TiIrGe (space group Pnma) by TM -> DOS within ~0.4 eV of E<sub>F</sub> 0.665 states/eV per atom